With PBEsol, we obtain for Hf2ZrTiN4 [P2/m] a density of states within about 0.4 eV of the Fermi level of 0.385 states/eV per atom.
With PBEsol+U, we obtain for orthorhombic ZnMnF2Cl2 [Cmmm] a largest spin moment on one atom of 4.574 μB.
With MACE-MPA-0 (machine-learned potential), we obtain for orthorhombic TeO2(010) [P212121] (4.9 Å thick film) a surface energy of 0.35 J/m².
Calculations on CsKH2F4 [I422] with PBE yield a mean electron effective mass of 0.53 electron masses.
With PBEsol, we obtain for a P dopant on a N site (next to 3 Al and 1 Ga) in trigonal ordered Ga0.5Al0.5N [P3m1] (sublattice concentration 1/18) a computed widest gap near the Fermi level of 2.222 eV and a computed gap between filled and empty levels of 2.222 eV.
With PBE, we obtain for rhombohedral AlBiLa2O6 [R-3] a mean electron effective mass of 0.87 electron masses.
With PET-OMat-S (machine-learned potential), we obtain for a freestanding sheet of orthorhombic CoSBr [Pmmn] (number of layers: 1) (remark: doubtful: it includes the strain energy of another functional's geometry) a formation energy of -0.48 eV per atom.
Calculations on orthorhombic NiTiGe [Pnma] with SevenNet-l3i5 (machine-learned potential) yield a volume of 14.0 Å³ per atom.
Calculations on the (110) surface of zinc-blende BP [F-43m] (11.2 Å film) with PBEsol yield an electron affinity of 5.41 eV.
Calculations on a neutral K-site vacancy (site 1 of 2) in rhombohedral ordered KO3Br0.5Cl0.5 [R3m] (70-site supercell, all Δμ = 0 relative to the elemental phases) with PET-OMat-S (machine-learned potential) (remark: doubtful: it relaxed to a cell whose proportions differ from the given one's by over 8%) yield a formation energy of 4.00 eV.
With MACE-MPA-0 (machine-learned potential), we obtain for trigonal ordered CuIn0.5Al0.5O2 [P-3m1] (remark: without LO-TO splitting) a highest zone-center phonon frequency of 711 cm⁻¹.
With PBEsol, we obtain for rhombohedral PtCoSi4 [R-3m] a lattice constant a of 3.870 Å and a lattice constant c of 19.58 Å.